Computed values

| formula | symmetry | method | enthalpy of formation [eV/atom] |
|---|---|---|---|
| Cs2Ga3(As3O10)(AsO4)2 | C2/c, No. 15 | r2SCAN | -1.67 |